crystal  space group  system  theory  remark  result
indium gallium zinc oxide  P2/m  silicon–silicon defect pair (Si$_{Ga}$–Si$_{Ga}$), Ga and Zn ordered in rows, charge +2, Ci but nearly C2h symmetry, local vibrational mode: the highest of 8  PBEsol at r2SCAN's lattice  its lab check passed, but had no case like this  harmonic frequency ω 908 1/cm
SiOCH model surface of methylated a-SiO$_{2}$ (2.8 Si-CH$_{3}$/nm², 1.4 OH/nm²)  -  reaction OH* + CF3C2H4SH → C3H4F3S* + H2O, A = 1.45 nm² per cell  rev-vdW-DF2//r2SCAN+rVV10  r2SCAN+rVV10 missed its lab check on barriers; one patch of a glass that a learned potential made; the slab may have a lower form  ΔE‡ (from the adsorbed state) 1.60 eV; transition-state level, with the zero of energy at the separated reactants 0.94 eV